| compound | space group | case | functional | median speed of the phonons responsible for heat conduction along the easiest heat-flow direction [km/s] | median τ_ph (heat carriers, highest-κ direction) [ps] |
|---|---|---|---|---|---|
| TaOBr2Cl | C2/m | at 300 K | r2SCAN+rVV10 | 4.4 | 2.5 |